AuIn₂ (No. 62), (100) biaxial strain, ε = -0.8%
functional: r2SCAN
longest In bond length in the first coordination shell: 3.658 Å
out-of-plane strain normal to (100): 1.125 %

brownmillerite Sr₂In₂O₅
functional: r2SCAN
longest In bond length in the first coordination shell: 2.266 Å